Relaxed structures from a DFT study of interstitial Ag at the Te core of the 30° Shockley partial in CdTe (F-43m)

They can include metastable forms and reference structures, such as a clean host or a free molecule. Learned potentials proposed many of the starting structures, and made any amorphous part.

The defect in the dipole's cell (AgCd288Te288, charge +2, net moment 1 μB), relaxed in r2SCAN:
577
Lattice="24.8616 -22.7179 1.0841 23.4425 22.7179 -1.3517 0 0 18.5481" pbc="T T T"
Te 14.401 10.831 -0.658
Cd 33.163 11.814 -0.674
Te 30.501 10.858 -0.555
Te 19.799 7.05 -0.482
Te 27.875 7.07 -0.454
Cd 30.533 8.032 -0.531
Te 22.467 10.836 -0.485
Cd 17.086 11.771 -0.547
Cd 25.144 11.789 -0.489
Te 17.117 14.629 -0.547
Te 25.157 14.629 -0.464
Cd 19.809 15.561 -0.471
Cd 27.831 15.589 -0.512
Cd 27.949 4.24 -0.357
Cd 22.481 7.993 -0.445
Te 19.874 18.412 -0.39
Te 27.874 18.426 -0.426
Cd 22.567 19.377 -0.373
Te 30.865 -0.515 -0.133
Cd 25.496 0.459 -0.144
Cd 33.477 0.509 -0.134
Cd 31.095 -3.353 0.107
Te 33.911 -8.046 0.247
Te 36.614 -4.207 0.204
Cd 36.592 -7.089 0.327
Cd 14.984 -3.338 0.299
Cd 12.408 -7.245 0.558
Te 12.394 -4.441 0.613
Cd 39.324 -3.381 0.608
Te 9.71 -8.086 0.726
Cd 7.104 -3.321 0.848
Te 39.591 -0.504 0.911
Te 47.595 -0.497 0.855
Cd 44.945 0.472 0.917
Te 7.204 -0.482 0.999
Cd 4.564 0.511 1.064
Te 4.893 3.329 1.341
Cd 39.954 4.369 1.323
Cd 7.611 4.242 1.386
Te 39.931 7.171 1.403
Te 7.67 7.087 1.468
Cd 37.228 0.753 1.568
Te 37.252 3.508 1.639
Cd 10.386 7.959 1.608
Cd 34.534 8.104 1.626
Te 34.528 10.916 1.638
Cd 13.062 11.799 1.649
Te 13.14 3.21 1.685
Cd 15.806 4.214 1.838
Te 15.767 7.06 1.752
Te 31.895 7.1 1.785
Cd 18.453 7.995 1.833
Te 18.441 10.844 1.779
Te 26.484 10.842 1.829
Cd 21.126 11.781 1.831
Cd 29.154 11.791 1.771
Te 21.147 14.627 1.847
Te 29.142 14.622 1.803
Te 21.243 3.291 1.939
Cd 31.931 4.28 1.87
Te 23.846 7.062 1.878
Cd 26.517 8.008 1.862
Cd 23.829 15.58 1.858
Te 23.884 18.423 1.941
Cd 26.562 19.396 1.9
Te 29.303 3.282 1.968
Cd 23.921 4.226 1.972
Te 18.752 -0.486 2.132
Cd 21.43 0.461 2.132
Te 26.855 -0.499 2.179
Te 34.861 -0.505 2.196
Cd 13.581 0.425 2.224
Cd 29.508 0.458 2.169
Cd 24.405 -18.443 2.445
Te 24.371 -4.261 2.368
Te 32.489 -4.269 2.44
Cd 18.992 -3.308 2.413
Cd 27.045 -3.332 2.366
Te 21.722 -19.418 2.513
Te 24.474 -15.608 2.528
Cd 27.158 -14.659 2.507
Te 27.177 -11.818 2.524
Cd 29.862 -10.887 2.547
Te 21.779 -8.03 2.528
Te 29.848 -8.04 2.495
Cd 24.454 -7.096 2.476
Cd 35.179 -3.372 2.486
Cd 19.175 -14.619 2.619
Te 35.25 -11.892 2.643
Cd 21.822 -10.861 2.562
Cd 32.535 -7.129 2.553
Te 16.347 -4.291 2.588
Te 19.144 -11.799 2.655
Te 37.939 -8.05 2.659
Cd 16.408 -7.119 2.654
Cd 13.773 -10.903 2.838
Te 11.021 -0.657 2.79
Te 13.753 -8.086 2.89
Cd 40.637 -7.15 2.852
Te 40.693 -4.285 2.925
Cd 11.04 -3.47 2.901
Cd 43.407 -3.363 3.015
Cd 8.369 -7.161 3.057
Te 8.363 -4.336 3.153
Te 43.597 -0.515 3.225
Cd 40.983 0.512 3.235
Cd 8.506 0.534 3.325
Te 3.272 -0.479 3.391
Cd 0.618 0.482 3.453
Te 41.189 3.315 3.625
Te 8.971 3.309 3.718
Cd 38.592 8.097 3.736
Te 35.903 7.202 3.936
Cd 11.73 4.129 3.952
Cd 35.856 4.406 3.972
Te 11.717 7 3.953
Te 14.402 10.845 3.982
Cd 33.174 11.835 3.967
Cd 14.395 7.983 4.06
Cd 30.538 8.04 4.106
Te 30.512 10.867 4.083
Cd 17.09 11.778 4.092
Te 17.119 14.635 4.09
Cd 27.833 15.598 4.129
Te 17.223 3.293 4.176
Te 33.283 3.314 4.196
Te 19.823 7.078 4.161
Te 27.88 7.074 4.181
Cd 22.504 8.012 4.195
Te 22.476 10.852 4.153
Cd 25.153 11.799 4.15
Te 25.159 14.638 4.174
Cd 19.811 15.564 4.167
Te 19.874 18.414 4.248
Te 27.869 18.436 4.214
Te 25.293 3.29 4.298
Cd 19.9 4.239 4.256
Cd 27.951 4.244 4.277
Cd 22.567 19.377 4.268
Te 22.822 -0.482 4.453
Te 30.864 -0.513 4.502
Cd 17.526 0.475 4.503
Cd 25.488 0.46 4.474
Cd 33.477 0.51 4.503
Te 14.886 -0.511 4.588
Cd 28.411 -18.44 4.743
Te 20.346 -4.254 4.73
Te 28.414 -4.266 4.696
Cd 31.094 -3.35 4.741
Cd 23.013 -3.311 4.676
Te 25.72 -19.404 4.758
Cd 20.431 -18.434 4.839
Te 28.493 -15.601 4.824
Cd 25.833 -10.875 4.841
Te 25.805 -8.036 4.798
Cd 20.431 -7.087 4.844
Cd 28.484 -7.109 4.805
Te 36.616 -4.207 4.84
Te 20.473 -15.606 4.928
Cd 31.187 -14.67 4.862
Cd 23.153 -14.65 4.851
Te 23.154 -11.815 4.877
Te 31.215 -11.822 4.868
Cd 33.912 -10.914 4.948
Te 33.913 -8.049 4.88
Cd 14.998 -3.337 4.897
Cd 17.804 -10.868 4.983
Te 17.765 -8.043 4.966
Cd 36.593 -7.089 4.961
Te 15.128 -11.806 5.147
Cd 12.405 -7.141 5.213
Cd 39.326 -3.381 5.245
Te 12.362 -4.317 5.257
Te 9.725 -8.062 5.365
Ag 11.092 -0.646 5.444
Cd 7.099 -3.318 5.487
Te 47.591 -0.496 5.499
Te 39.596 -0.504 5.55
Cd 44.941 0.472 5.555
Te 7.234 -0.473 5.65
Cd 4.583 0.504 5.721
Te 4.888 3.329 5.975
Cd 7.596 4.268 6.019
Cd 39.957 4.367 5.961
Te 39.936 7.17 6.04
Te 7.662 7.11 6.104
Cd 37.232 0.753 6.208
Te 13.148 3.262 6.331
Te 37.254 3.508 6.277
Cd 10.375 7.985 6.255
Cd 34.537 8.114 6.263
Te 34.532 10.927 6.277
Cd 13.063 11.814 6.288
Te 15.774 7.067 6.392
Te 31.898 7.107 6.423
Te 18.446 10.855 6.417
Cd 29.169 11.811 6.406
Te 29.16 14.643 6.439
Cd 15.842 4.219 6.475
Cd 31.932 4.286 6.507
Te 23.867 7.081 6.518
Cd 18.459 8.007 6.471
Cd 26.537 8.025 6.5
Te 26.5 10.859 6.466
Cd 21.131 11.788 6.47
Te 21.151 14.634 6.486
Cd 23.832 15.585 6.498
Cd 26.565 19.4 6.547
Te 21.284 3.307 6.585
Te 29.304 3.287 6.603
Cd 23.953 4.247 6.613
Te 23.887 18.427 6.581
Te 18.888 -0.48 6.812
Te 26.848 -0.492 6.806
Te 34.862 -0.503 6.833
Cd 13.502 0.486 6.845
Cd 21.538 0.481 6.787
Cd 29.503 0.461 6.802
Te 24.37 -4.255 7
Cd 27.044 -3.325 7.002
Te 21.719 -19.417 7.15
Cd 24.401 -18.441 7.08
Cd 27.156 -14.653 7.142
Te 29.848 -8.036 7.129
Cd 24.455 -7.092 7.112
Te 32.488 -4.265 7.074
Cd 35.179 -3.37 7.122
Cd 19.009 -3.311 7.051
Te 24.473 -15.606 7.164
Te 27.176 -11.813 7.16
Cd 21.826 -10.858 7.199
Cd 29.862 -10.883 7.179
Te 21.78 -8.026 7.162
Cd 32.535 -7.124 7.183
Te 16.358 -4.283 7.201
Cd 19.179 -14.621 7.257
Te 35.248 -11.869 7.281
Te 19.149 -11.8 7.294
Te 37.942 -8.038 7.297
Cd 16.419 -7.109 7.287
Cd 13.771 -10.872 7.469
Te 13.753 -8.052 7.52
Cd 40.641 -7.143 7.491
Te 40.697 -4.279 7.563
Cd 11.05 -3.367 7.607
Cd 8.387 -7.127 7.693
Cd 43.412 -3.359 7.655
Te 8.386 -4.299 7.79
Te 43.605 -0.512 7.87
Cd 40.99 0.511 7.875
Te 3.273 -0.475 8.04
Cd 8.543 0.54 7.973
Te 11.126 -0.577 8.105
Cd 0.618 0.485 8.092
Te 8.962 3.334 8.341
Te 41.193 3.314 8.262
Cd 38.592 8.104 8.367
Cd 11.72 4.146 8.609
Cd 35.856 4.41 8.608
Te 11.715 7.019 8.587
Te 35.904 7.206 8.572
Te 14.405 10.856 8.618
Cd 33.179 11.851 8.605
Cd 14.394 7.995 8.695
Cd 30.546 8.052 8.745
Te 30.519 10.88 8.721
Cd 17.093 11.787 8.731
Te 17.123 14.643 8.729
Te 17.246 3.304 8.816
Te 33.283 3.317 8.832
Te 19.835 7.09 8.796
Te 27.889 7.085 8.821
Cd 22.515 8.023 8.832
Te 22.485 10.862 8.79
Cd 25.163 11.808 8.787
Te 25.171 14.647 8.811
Cd 19.816 15.57 8.806
Cd 27.845 15.607 8.767
Te 25.309 3.298 8.942
Cd 19.922 4.251 8.892
Cd 27.964 4.255 8.918
Te 19.882 18.42 8.888
Te 27.887 18.445 8.853
Cd 22.575 19.383 8.91
Te 14.975 -0.531 9.1
Te 22.865 -0.478 9.124
Te 30.859 -0.511 9.137
Cd 17.592 0.493 9.136
Cd 25.523 0.469 9.126
Cd 33.472 0.512 9.137
Te 28.412 -4.264 9.332
Cd 23.024 -3.31 9.315
Te 25.716 -19.401 9.394
Cd 28.404 -18.436 9.374
Te 25.805 -8.033 9.435
Cd 28.486 -7.109 9.443
Te 20.358 -4.254 9.371
Cd 31.093 -3.349 9.379
Cd 20.435 -18.434 9.479
Te 28.488 -15.597 9.459
Cd 31.176 -14.656 9.498
Cd 23.158 -14.649 9.491
Te 23.157 -11.814 9.515
Te 31.212 -11.81 9.504
Cd 25.837 -10.873 9.481
Te 33.911 -8.03 9.515
Cd 20.436 -7.086 9.483
Te 36.616 -4.201 9.477
Cd 15.018 -3.348 9.528
Te 20.477 -15.605 9.568
Cd 17.805 -10.864 9.618
Cd 33.904 -10.89 9.58
Te 17.769 -8.039 9.6
Cd 36.594 -7.082 9.599
Te 15.128 -11.799 9.771
Cd 12.414 -7.122 9.858
Te 12.385 -4.305 9.921
Cd 39.326 -3.378 9.882
Te 9.735 -8.046 10.001
Cd 7.114 -3.292 10.13
Te 39.591 -0.502 10.184
Te 47.611 -0.492 10.151
Cd 44.958 0.472 10.199
Te 7.23 -0.452 10.294
Cd 4.584 0.51 10.371
Te 4.878 3.337 10.607
Cd 7.581 4.281 10.641
Cd 39.957 4.368 10.595
Te 7.655 7.123 10.736
Te 39.936 7.17 10.67
Cd 37.226 0.754 10.839
Te 13.149 3.245 10.947
Te 37.254 3.509 10.912
Cd 10.356 8.026 10.866
Cd 34.538 8.117 10.9
Te 34.533 10.931 10.913
Cd 13.067 11.817 10.926
Te 15.777 7.078 11.023
Cd 29.175 11.826 11.044
Cd 15.819 4.23 11.088
Cd 31.934 4.288 11.145
Te 31.9 7.11 11.061
Cd 18.463 8.011 11.104
Cd 26.539 8.033 11.138
Te 18.45 10.859 11.054
Te 26.507 10.868 11.105
Cd 21.135 11.793 11.106
Te 21.158 14.639 11.124
Te 29.179 14.66 11.076
Cd 23.841 15.59 11.135
Te 21.287 3.31 11.226
Te 29.307 3.289 11.245
Te 23.869 7.086 11.157
Te 23.904 18.433 11.22
Cd 26.584 19.406 11.187
Cd 13.608 0.429 11.332
Cd 23.956 4.251 11.251
Cd 21.536 0.483 11.436
Cd 29.511 0.463 11.446
Te 18.888 -0.478 11.472
Te 26.858 -0.492 11.462
Te 34.858 -0.502 11.467
Te 24.372 -4.254 11.644
Cd 27.047 -3.326 11.642
Cd 24.408 -18.442 11.723
Te 32.487 -4.265 11.713
Cd 19.018 -3.309 11.688
Te 21.725 -19.416 11.79
Te 24.478 -15.607 11.805
Cd 27.163 -14.658 11.787
Te 27.179 -11.816 11.8
Cd 21.827 -10.857 11.836
Cd 29.865 -10.886 11.825
Te 21.781 -8.026 11.802
Te 29.849 -8.037 11.769
Cd 24.457 -7.091 11.751
Cd 32.535 -7.126 11.828
Te 16.371 -4.28 11.84
Cd 35.177 -3.369 11.759
Cd 19.179 -14.617 11.893
Te 19.148 -11.796 11.932
Te 35.243 -11.838 11.912
Te 37.943 -8.034 11.934
Cd 16.428 -7.103 11.924
Cd 13.776 -10.882 12.101
Te 13.767 -8.064 12.148
Cd 40.641 -7.141 12.129
Te 40.696 -4.277 12.2
Cd 8.404 -7.094 12.328
Cd 43.41 -3.359 12.291
Cd 11.103 -3.288 12.272
Te 8.436 -4.264 12.42
Te 11.17 -0.471 12.502
Te 43.596 -0.511 12.499
Cd 40.982 0.515 12.508
Cd 8.557 0.569 12.592
Te 3.318 -0.471 12.711
Cd 0.655 0.482 12.746
Te 41.191 3.317 12.899
Te 8.956 3.362 12.961
Cd 38.595 8.093 13.001
Cd 11.704 4.236 13.183
Cd 35.856 4.407 13.244
Te 11.704 7.082 13.196
Te 35.905 7.203 13.206
Cd 33.176 11.851 13.241
Cd 14.402 7.995 13.332
Te 14.408 10.857 13.257
Te 17.231 3.311 13.431
Te 19.825 7.09 13.435
Cd 30.542 8.05 13.382
Te 22.482 10.861 13.428
Te 30.517 10.878 13.358
Cd 17.095 11.784 13.369
Cd 25.16 11.809 13.424
Te 17.122 14.64 13.366
Te 25.177 14.649 13.449
Cd 19.815 15.566 13.443
Cd 27.852 15.611 13.403
Te 33.284 3.314 13.469
Cd 19.909 4.253 13.524
Te 27.885 7.082 13.459
Cd 22.507 8.021 13.47
Te 19.877 18.416 13.523
Te 27.912 18.45 13.491
Cd 22.57 19.377 13.542
Te 25.302 3.294 13.584
Cd 27.958 4.251 13.556
Te 14.948 -0.509 13.743
Te 22.847 -0.479 13.781
Te 30.864 -0.513 13.779
Cd 17.562 0.51 13.777
Cd 25.508 0.466 13.771
Cd 33.476 0.51 13.777
Te 25.728 -19.402 14.036
Cd 28.42 -18.443 14.024
Te 20.354 -4.255 14.016
Te 28.414 -4.267 13.971
Cd 31.094 -3.351 14.018
Cd 23.02 -3.311 13.958
Cd 20.434 -18.433 14.115
Te 28.498 -15.603 14.104
Cd 23.155 -14.648 14.127
Te 31.216 -11.821 14.149
Cd 25.836 -10.875 14.117
Te 25.805 -8.035 14.073
Cd 20.434 -7.087 14.122
Cd 28.485 -7.11 14.081
Te 36.615 -4.203 14.114
Te 20.474 -15.604 14.204
Cd 31.192 -14.67 14.153
Te 23.155 -11.814 14.153
Cd 33.909 -10.904 14.237
Te 17.766 -8.034 14.244
Te 33.911 -8.04 14.158
Cd 36.592 -7.085 14.238
Cd 15.034 -3.305 14.159
Cd 17.805 -10.858 14.257
Te 15.133 -11.812 14.401
Cd 12.416 -7.144 14.476
Te 12.415 -4.326 14.537
Cd 39.325 -3.378 14.519
Te 9.732 -8.045 14.636
Cd 7.145 -3.293 14.757
Te 39.593 -0.502 14.821
Te 47.588 -0.497 14.769
Cd 44.94 0.476 14.827
Cd 12.518 0.384 14.917
Te 7.369 -0.458 14.969
Cd 4.692 0.49 15.033
Cd 39.956 4.369 15.234
Te 4.906 3.324 15.253
Cd 7.615 4.25 15.3
Te 39.933 7.171 15.312
Te 7.672 7.095 15.391
Cd 37.229 0.754 15.479
Te 13.033 3.187 15.478
Te 37.254 3.508 15.549
Cd 10.382 7.978 15.545
Cd 34.535 8.107 15.534
Te 34.531 10.919 15.545
Cd 13.062 11.809 15.565
Cd 15.741 4.126 15.697
Te 15.738 7 15.655
Te 31.896 7.102 15.696
Cd 18.418 7.968 15.742
Te 18.433 10.824 15.691
Te 26.498 10.858 15.74
Cd 21.116 11.771 15.744
Cd 29.168 11.817 15.68
Te 29.174 14.651 15.714
Cd 31.932 4.281 15.781
Te 23.856 7.074 15.793
Cd 26.527 8.023 15.775
Te 21.146 14.62 15.76
Cd 23.828 15.576 15.769
Cd 26.569 19.39 15.812
Te 21.26 3.298 15.862
Te 29.304 3.283 15.881
Cd 23.934 4.238 15.889
Te 23.889 18.419 15.852
Te 18.826 -0.492 16.117
Te 26.855 -0.497 16.1
Te 34.862 -0.504 16.107
Cd 21.487 0.472 16.085
Cd 29.508 0.458 16.084
Te 24.373 -4.26 16.282
Cd 18.993 -3.327 16.327
Cd 27.046 -3.33 16.28
Te 21.723 -19.416 16.426
Cd 24.407 -18.442 16.358
Te 24.475 -15.607 16.44
Cd 27.159 -14.656 16.421
Te 27.178 -11.816 16.437
Te 21.778 -8.027 16.442
Te 29.849 -8.04 16.406
Cd 24.454 -7.096 16.389
Te 32.489 -4.268 16.351
Cd 35.178 -3.371 16.397
Cd 19.176 -14.618 16.53
Cd 21.824 -10.858 16.474
Cd 29.864 -10.888 16.462
Cd 32.535 -7.128 16.466
Te 16.338 -4.265 16.499
Te 35.248 -11.874 16.563
Te 19.145 -11.797 16.569
Te 37.94 -8.042 16.572
Cd 16.416 -7.087 16.562
Cd 13.779 -10.907 16.729
Te 13.768 -8.092 16.767
Cd 40.638 -7.146 16.765
Te 40.694 -4.281 16.837
Cd 11.121 -3.374 16.88
Cd 43.408 -3.361 16.926
Cd 8.402 -7.105 16.969
Te 8.434 -4.275 17.066
Te 43.596 -0.513 17.137
Cd 40.983 0.513 17.147
Te 11.391 -0.592 17.253
Te 3.271 -0.483 17.289
Cd 8.708 0.458 17.343
Cd 0.618 0.488 17.355
Te 41.19 3.316 17.537
Te 8.975 3.281 17.625
Cd 38.591 8.098 17.643
Cd 11.73 4.067 17.836
Te 35.903 7.202 17.844
Cd 35.855 4.406 17.881
Te 11.724 6.957 17.856
Cd 14.39 7.968 17.959
Te 17.153 3.268 18.067
Te 33.283 3.313 18.106
Te 25.292 3.286 18.216
Cd 19.847 4.204 18.154
Cd 17.34 0.443 18.345
Te 14.655 -0.582 18.395
Te 22.833 -0.49 18.407
Te 28.415 -4.269 18.608
Cd 23.014 -3.322 18.592
Te 25.727 -19.402 18.67
Cd 28.421 -18.443 18.653
Te 28.494 -15.603 18.736
Te 25.805 -8.037 18.71
Cd 28.485 -7.113 18.717
Te 20.346 -4.258 18.653
Cd 20.432 -18.434 18.752
Te 20.473 -15.605 18.841
Cd 23.154 -14.65 18.763
Cd 31.187 -14.672 18.784
Te 23.154 -11.816 18.789
Te 31.215 -11.824 18.785
Cd 25.834 -10.876 18.754
Cd 20.428 -7.09 18.761
Cd 17.798 -10.861 18.892
Cd 33.91 -10.909 18.87
Te 17.758 -8.036 18.877
Te 15.124 -11.806 19.049
